Formula, Case, Method, Remark, Result
HF on α-quartz SiO2(0001) with 9.7 F per nm², "intact molecule, surface coverage 0.70 nm^-2", rev-vdW-DF2//r²SCAN+rVV10, not checked against measurements, adsorption energy (negative if bound) -0.22 eV
SiBr4 on hydroxylated α-Al2O3(0001) with 15.3 bridging OH per nm², "intact molecule, surface coverage 0.73 nm^-2", RPBE-D3//r²SCAN+rVV10, not checked against measurements, adsorption energy (negative if bound) -0.58 eV
"GaCl3 adsorbed on Si(100)-(2×1), with one Cl on each dimer atom", "coverage 0.85 per nm², intact", RPBE-D3//r²SCAN+rVV10, "not checked against measurements; counts from the monomer, though the vapour can be largely dimers", adsorption energy (negative if bound) -0.28 eV
"atomic O adsorbed on aminated monoclinic HfO2(001), with 3.8 bridging NH2 and 3.8 bridging OH per nm²", coverage of 0.95 nm⁻², rev-vdW-DF2//r²SCAN+rVV10, "not checked against measurements; the surface is metastable, as it has a lower form; at best metastable, as a reacted form is lower in r2SCAN+rVV10; a bond of the surface opens", adsorption energy (negative if bound) -3.41 eV; adsorption energy (against half a free O2 molecule) -0.32 eV